Simulation summary

hybrid DFT (HSE06) run on Zn₃Zr₂Sc (No. 123), neutral zirconium vacancy defect (VZr), 24-atom simulation cell finished: D(E) averaged from about 0.4 eV below to about 0.4 eV above E_F = 0.584 states/eV per atom